First-principles data

With r²SCAN, of the electrons alone, at long wavelengths, we obtain for monoclinic Na3Dy2(BO3)3 (space group C2) an optical refractive index of 1.725 and a birefringence magnitude of 0.031.

Calculations on tetragonal RbAgO (space group I4/mmm) (temperature: 300) with Boltzmann equation in PET-MAD, on a structure that the potential relaxed and DFT didn't yield a directionally averaged lattice contribution to the thermal conductivity at 300 K (MLFF + BTE) of 1.83 W/(m K), a phonon thermal conductivity in the direction of highest conductivity at 300 K from Boltzmann transport calculations with an ML potential of 1.88 W/(m K), a phonon thermal conductivity κph in the direction where it is lowest, from the Boltzmann equation with an ML potential at 300 K of 1.73 W/(m K), a max-to-min anisotropy ratio of the phonon thermal conductivity at 300 K from BTE calculations with a machine-learned force field of 1.08, a direction-averaged LTC in the isotopically pure limit at 300 K (MLP-based phonon BTE) of 1.84 W/(m K) and a phonon ⟨Γ/ω⟩ at 300 K (MLIP, BTE) of 3.0 %.

With r²SCAN+rVV10, we obtain for BiTeI (space group Pnma) a frequency of the lowest Γ-point optical mode of 19 cm⁻¹, a frequency of the highest optical mode at the Γ point (LO–TO splitting included) of 153 cm⁻¹ and an average frequency ω_avg of the polar lattice vibrations of 49 cm⁻¹.

With r²SCAN+rVV10, we obtain for tetragonal Zr4RhAs (space group I422) a theoretical VBM–CBM gap of 0.00 eV.